DFT results

* HZO (Pc, No. 7), V_Hf center, polar orthorhombic phase, Hf and Zr in alternate (001) planes, charge -4, atom: Zr with 7 O at 1.96 to 2.43 Å, 3.6 Å from the defect: PBEsol ΔSCF on r²SCAN geometries (remark: such values missed their lab check, which had only other elements) Zr 3d binding energy shift with respect to the pristine bulk -0.82 eV
* monoclinic zirconia, Al_Zr center, charge -1, atom: Zr with 7 O at 2.06 to 2.31 Å, 3.6 Å from the defect: PBEsol ΔSCF on r²SCAN geometries (remark: such values missed their lab check, which had only other elements) Zr 3d binding energy shift with respect to the pristine bulk -0.36 eV